Computed values

chalcopyrite LiGaSe2; PET-MAD-S 1.6+D3(BJ) (machine-learned potential); elastic modulus C44 28.77 GPa; polycrystalline Poisson's ratio ν (Hill average) 0.293; polycrystalline P-wave velocity 3.906 km s⁻¹; polycrystalline shear wave velocity 2.112 km s⁻¹; Debye temperature ΘD from the average sound velocity 247.2 K
MgGeTe2 (space group P4/mmm); vdW-DF-cx; elastic modulus C44 19.89 GPa; polycrystalline Poisson's ratio ν (Hill average) 0.228; polycrystalline P-wave velocity 4.197 km s⁻¹; polycrystalline shear wave velocity 2.492 km s⁻¹; Debye temperature ΘD from the average sound velocity 274.3 K
Co2Pt7 (space group P-31m); PET-OMat-S (machine-learned potential); elastic modulus C44 64.71 GPa; polycrystalline Poisson's ratio ν (Hill average) 0.344; polycrystalline P-wave velocity 4.154 km s⁻¹; polycrystalline shear wave velocity 2.024 km s⁻¹; Debye temperature ΘD from the average sound velocity 275.9 K
La5InSe4 (space group I4/m); PET-OMat-S (machine-learned potential); elastic modulus C44 14.51 GPa; polycrystalline Poisson's ratio ν (Hill average) 0.294; polycrystalline P-wave velocity 3.830 km s⁻¹; polycrystalline shear wave velocity 2.067 km s⁻¹; Debye temperature ΘD from the average sound velocity 221.3 K
Nb3Co3Al2 (space group R32); MACE-MPA-0 (machine-learned potential); elastic modulus C44 44.27 GPa; polycrystalline Poisson's ratio ν (Hill average) 0.406; polycrystalline P-wave velocity 5.763 km s⁻¹; polycrystalline shear wave velocity 2.296 km s⁻¹; Debye temperature ΘD from the average sound velocity 317.4 K
Cs4RbKSb2 (space group P-62m); PET-OMat-S (machine-learned potential); elastic modulus C44 7.75 GPa; polycrystalline Poisson's ratio ν (Hill average) 0.199; polycrystalline P-wave velocity 2.314 km s⁻¹; polycrystalline shear wave velocity 1.419 km s⁻¹; Debye temperature ΘD from the average sound velocity 123.4 K
GaBr2I (space group P63/mmc); r2SCAN (remark: doubtful: it relaxed to a cell whose proportions differ from the given one's by over 8%); elastic modulus C44 -4.07 GPa
Nb3Ru4Al (space group R-3m); HSE06; elastic modulus C44 47.45 GPa; polycrystalline Poisson's ratio ν (Hill average) 0.374; polycrystalline P-wave velocity 6.016 km s⁻¹; polycrystalline shear wave velocity 2.700 km s⁻¹; Debye temperature ΘD from the average sound velocity 368.3 K